Computed values

## Ti8In2C3N3 (No. 164)
PET-OMAD-S (machine-learned potential) results
formation enthalpy: -1.24 eV/atom

## HgTe (P42/mnm)
r²SCAN results
formation enthalpy: -0.18 eV/atom
measured: HgTe (F-43m): formation enthalpy -33.89 kJ/mol

## HfTiSn (P-62m)
MS-B86bl results
formation enthalpy: -0.41 eV/atom

## Mg2Y3Au2AgIn (No. 38)
GGA-PBEsol results
formation enthalpy: -0.63 eV/atom